AuLi₅O₄ in C2/m, monoclinic by r2SCAN → C44 54.2 GPa, C55 71.9 GPa, C66 39.6 GPa, C15 14.9 GPa, C25 6.5 GPa, C35 29.1 GPa
Rb2Hg3Sn2S8 in P21/c by r2SCAN+rVV10 → C46 1.2 GPa
SnMgAsP in I2₁2₁2₁, orthorhombic by r2SCAN+rVV10 → C11 79.2 GPa, C12 46.8 GPa, C13 48.7 GPa, C22 85.6 GPa, C23 49.0 GPa, C33 80.0 GPa
BaLaAgO3 in P21/m by r2SCAN → C46 -0.2 GPa
Zn₄Ni₄La₃ in Immm, orthorhombic by r2SCAN → C44 15.6 GPa, C55 1.4 GPa, C66 48.1 GPa
B-type Pm₂O₃ by r2SCAN → C46 5.4 GPa
WPaLi₂O₆ in P1̄, triclinic by r2SCAN → C44 69.4 GPa, C55 70.4 GPa, C66 75.2 GPa, C14 -19.1 GPa, C15 -16.6 GPa, C16 3.8 GPa
La6GaSn in P4/mmm by r2SCAN → C11 64.1 GPa, C12 31.2 GPa, C13 29.8 GPa, C33 65.5 GPa, C44 28.3 GPa, C66 28.1 GPa
orthorhombic PtGe by r2SCAN → C44 75.2 GPa, C55 85.2 GPa, C66 57.4 GPa
BaSeO4 in P21/c by r2SCAN → C44 21.0 GPa, C55 15.7 GPa, C66 19.3 GPa, C15 -1.4 GPa, C25 -4.6 GPa, C35 -8.5 GPa
Ag5Au in Amm2 by r2SCAN → C44 27.4 GPa, C55 25.4 GPa, C66 25.1 GPa
SnMnCuS₄ in Imma, orthorhombic by r2SCAN → C11 127 GPa, C12 35.7 GPa, C13 69.6 GPa, C22 145 GPa, C23 76.4 GPa, C33 95.0 GPa